formula & system & functional & remark & result \\
\hline
amorphous oxide with a metal composition of In:Ga:Zn = 3:1:2 & In atom (bonded to 5 O; 3.12 Å from the defect) at interstitial H (charge +1; as a hydroxyl; nearest metals In at 2.6 Å, In at 2.6 Å, In at 2.7 Å, In at 3.1 Å and In at 3.3 Å) & LAK on r²SCAN geometries & such values missed their lab check, which had only other elements; a learned potential made the glass & quadrupole coupling C_Q of ¹¹⁵In -361 MHz \\
indium gallium oxide (amorphous, 3 In per 1 Ga) & In atom (bonded to 5 O; 3.40 Å from the defect) at an O vacancy holding one H (charge +1; as H on metal; the missing O was bonded to 1 In and 2 Ga; nearest metals Ga at 1.8 Å, Ga at 2.2 Å, In at 2.3 Å, In at 3.2 Å and Ga at 3.2 Å) & DFT (r2SCAN) & such values missed their lab check, which had only other elements; a learned potential made the glass & quadrupole coupling C_Q of ¹¹⁵In 224 MHz; field-gradient asymmetry η 0.62 \\